Simulation summary

InAsS [P2<sub>1</sub>/m], +2.4% uniaxial strain along [100] by BEEF-vdW => average volume per atom 24.9 Å^3/atom
Ga<sub>2</sub>At<sub>3</sub> [I4<sub>1</sub>/amd], -0.75% biaxial strain in the (110) plane by DFT-r2SCAN => ε<sub>⊥</sub> (normal to the (110) plane) 0.714 %